Simulation summary

With HSEsol, we obtain for the Mg-Hf pair (Mg_Al–Hf_Al) in theta-Al2O3 [C2/m] (most stable configuration of each charge state) (remark: the supercell may bias an open shell's anisotropy; not checked against measurements) a lowest eigenvalue of the elastic dipole tensor in charge state -1, with the Fermi level at the VBM (positive for lattice expansion) of 16.1 eV, an intermediate principal value of the elastic dipole tensor (positive = expansive) for charge state -1, Fermi level at the VBM of 20.9 eV and a maximum principal elastic dipole, charge -1, EF − E_VBM = 0 (positive for expansion) of 27.1 eV.